Computed values

crystal, space group, system, method, remark, ionisation energy [eV], measured
Hg4S2SeTe, No. 8, "(010) facet, 8.6 Å thick", PBEsol, -, 5.29, -
Ga2PSb, -, "slab cut parallel to the (11-20) plane, slab thickness ca. 8 Å, Miller indices {110} in the underlying cubic lattice, Bi substitution at the outermost Sb positions", PBE, -, 4.57, -
AlIn2Cu3O6, No. 12, "(100) facet, 5.1 Å thick", PBEsol, -, 5.55, -
Hf2Zr2P4I3Cl, -, sheet, r2SCAN, doubtful, 5.70, -
Ga2SeS, No. 156, "two-dimensional crystal, layer count 2", r2SCAN, -, 5.85, -
indium(II) sulfide (InS), No. 160, "two-dimensional crystal, layer count 4", HSE06@PBE, doubtful, 6.28, -
thallous oxide (Tl2O), No. 166, "two-dimensional crystal, layer count 3", HSE03, -, 5.00, -
GaInNAs, No. 156, "(11-20) facet, 3.8 Å thick", PBE, -, 5.29, -
In3GaS4, -, sheet, RPBE, doubtful, 6.36, -
cubic gallium(III) phosphide, -, "(110) facet, 3.8 Å thick", PBEsol, -, 5.59, "ionisation energy = 5.98 eV (single crystal, (110) face, 1x1 surface)"
zinc-blende SiGe, -, "(110) facet, H-passivated thin film, t = 21.8 Å", WC, -, 4.38, -
AsSbSeTe2, No. 160, "two-dimensional crystal, layer count 1", PBE+D3(BJ), -, 4.83, -